Calculated properties

rhombohedral ordered Ge₃.₅Si₂.₅C [R3m], P_Ge (site 7 of 7), 14.3% P-doped by HISS -> density of states within about 0.4 eV of the Fermi level 0.088 states/eV per atom
trigonal NiAgAl₃ [P3m1], neutral V_Ag, 45-atom simulation cell by DFT (r2SCAN) -> density of states within about 0.4 eV of the Fermi level 0.210 states/eV per atom
tetragonal Ti₂Ni₂Ga [P4/mbm], neutral Ti_Ga, 30-atom simulation cell by DFT (PBEsol) -> density of states within about 0.4 eV of the Fermi level 0.795 states/eV per atom
tetragonal FePd₂Cu [P4/mmm], neutral Oᵢ, 32-atom simulation cell by SOGGA11 -> density of states within about 0.4 eV of the Fermi level 0.722 states/eV per atom, spin polarisation near the Fermi level -39.25 %, net spin moment of the cell 27.56 μB, largest spin moment on one atom 2.886 μB